Computed values

formula & space group & case & functional & IP [eV] \\
\hline
ordered Ge0.5Si0.5O2 & Pc, No. 7 & (010) face, t_film = 14.2 Å & DFT (PBEsol) & 8.05 \\
magnesium orthogermanate & Fddd, No. 70 & (001) face, t_film = 13.5 Å & r2SCAN+D3(BJ)-ATM & 7.05 \\
alpha-lithium azide & - & (010) face, t_film = 11.5 Å & DFT (r2SCAN) & 6.04 \\
MgCdZnSe3 & P3m1 & (11-20) surface, 10.4 Å film & DFT (LDA) & 5.97 \\
SrGeN2 & P21/c, No. 14 & (001) face, t_film = 10.5 Å & r2SCAN+SOC & 3.33 \\
InAl3N2As2 & P3m1 & (11-20) surface, 3.6 Å film & DFT (LDA) & 5.68 \\
HfFe4Ge6 & I-42m, No. 121 & (001) face, t_film = 8.6 Å & HISS & 5.31 \\
SrS3 & - & (100) film, about 13 Å thick & sX-LDA & 5.90 \\